Simulation summary

Crystal; Space group; Case; Theory; Remark; Result
Ga2AlBN4; P3m1; -; DFT-r2SCAN; -; lowest zone-center optical phonon frequency (negative if imaginary) 115.7 1/cm
LuCo2Ge2; I4/mmm; -; HISS; -; lowest zone-center optical phonon frequency (negative if imaginary) 111.8 1/cm
Co₂Al₂Si; P3̄m1; [0001] axis strained uniaxially by -2%; DFT-r2SCAN; -; lowest zone-center optical phonon frequency (negative if imaginary) 237.9 1/cm
YGa₃N₄; Pmm2; keeping the InGa₃N₄ lattice; BEEF-vdW; -; lowest zone-center optical phonon frequency (negative if imaginary) 104.4 1/cm
LaRhIn2; Cmcm; -; DFT-r2SCAN; -; lowest zone-center optical phonon frequency (negative if imaginary) 74.12 1/cm
CaNiGe; P4/nmm; -; DFT-PBEsol; -; lowest zone-center optical phonon frequency (negative if imaginary) 77.50 1/cm
Zr₂CoNi; P2₁/m; (001) plane strained biaxially by +1%, remaining dimensions unchanged; MACE-MPA-0 (machine-learned potential); -; lowest zone-center optical phonon frequency (negative if imaginary) 68.90 1/cm
NiSi₂ (nickel disilicide); Pnnm; keeping the PtSi₂ lattice; MACE-MPA-0 (machine-learned potential); -; lowest zone-center optical phonon frequency (negative if imaginary) 88.22 1/cm
RbAg₃Te₂; P3̄m1; (0001) in-plane biaxial strain of +0.8%; r2SCAN+D4; -; "lowest zone-center optical phonon frequency (negative if imaginary) 35.27 1/cm; one-third of the trace of the high-frequency dielectric tensor 5.329; long-wavelength refractive index n∞ averaged over polarisation directions 2.308; birefringence Δn (ne − no) -0.127"
Zn₅S₂Se₂Te; R3m; -; SG4; -; lowest zone-center optical phonon frequency (negative if imaginary) 31.15 1/cm
Al3BNP3; Cm; at 6 GPa; DFT-PBEsol; -; lowest zone-center optical phonon frequency (negative if imaginary) 84.95 1/cm
Cs₂K₂Cd₂Te₃Se; C2; -; DFT-r2SCAN; -; lowest zone-center optical phonon frequency (negative if imaginary) -25.58 1/cm
AsNS2F6; C2/m; at 1.5 GPa; PET-OMat-S+D3(BJ) (machine-learned potential); -; lowest zone-center optical phonon frequency (negative if imaginary) 63.87 1/cm
ordered Sn₀.₅Ge₀.₂₅Si₀.₂₅; P3m1; -; PET-MAD-S 1.6 (machine-learned potential); -; lowest zone-center optical phonon frequency (negative if imaginary) 29.85 1/cm
CrPt₂; Immm; -; SG4; "not the ground state; doubtful"; lowest zone-center optical phonon frequency (negative if imaginary) 112.5 1/cm
Ta₆AgPd₃; Amm2; keeping the Ta₆AgAu₃ lattice; DFT-PBEsol; -; lowest zone-center optical phonon frequency (negative if imaginary) 51.72 1/cm
Hg₂Ag₃; C2/m; -; DFT-r2SCAN; -; lowest zone-center optical phonon frequency (negative if imaginary) 57.67 1/cm
InAl3P4; P3m1; -; DFT-PBEsol; -; "lowest zone-center optical phonon frequency (negative if imaginary) 56.26 1/cm; directionally averaged lattice thermal conductivity κL at room temperature 31.30 W/m·K; κL perpendicular to c at room temperature 38.95 W/m·K; c-axis phonon thermal conductivity κph at room temperature 15.99 W/m·K; κl,avg (300 K, no isotope scattering) 31.34 W/m·K"
Al₈P₄As₃Sb; P3m1; [112̄0] axis strained uniaxially by -1.5%; SevenNet-0 (machine-learned potential); -; lowest zone-center optical phonon frequency (negative if imaginary) 32.15 1/cm
KIF2; P63/mmc; +3% biaxial strain in the (10-10) plane, other dimensions held; DFT-r2SCAN; -; lowest zone-center optical phonon frequency (negative if imaginary) -25.27 1/cm
InTe (indium monotelluride); Fm3̄m; (111) in-plane biaxial strain of -2.4%; MACE-MPA-0 (machine-learned potential); -; lowest zone-center optical phonon frequency (negative if imaginary) 72.62 1/cm
Hf₃NbNi₂; Fmm2; -; DFT-PBEsol; -; lowest zone-center optical phonon frequency (negative if imaginary) 99.57 1/cm
Ta₂RuCu; Cmmm; -; SevenNet-0 (machine-learned potential); doubtful: it relaxed to a cell whose proportions differ from the given one's by over 8%; lowest zone-center optical phonon frequency (negative if imaginary) 39.64 1/cm
InGeTe; R-3m; -; r2SCAN+rVV10; -; lowest zone-center optical phonon frequency (negative if imaginary) 32.97 1/cm